## HgHI (space group C2)
r2SCAN+rVV10 results
mean Bader basin volume (Hg): 30.2 Å³
mean Bader basin volume (H): 9.8 Å³
mean Bader basin volume (I): 45.0 Å³

## Ba6Bi3As (space group P21/c)
r2SCAN+rVV10 results
mean Bader basin volume (Ba): 35.3 Å³
mean Bader basin volume (Bi): 69.7 Å³
mean Bader basin volume (As): 49.8 Å³

## ScGa2AlO6 (space group C2/c)
r²SCAN results
mean Bader basin volume (Sc): 8.2 Å³
mean Bader basin volume (Ga): 8.5 Å³
mean Bader basin volume (Al): 3.3 Å³
mean Bader basin volume (O): 13.1 Å³

## K3Tl2O4 (space group C2/c)
r²SCAN results
mean Bader basin volume (K): 20.7 Å³
mean Bader basin volume (Tl): 24.5 Å³
mean Bader basin volume (O): 18.3 Å³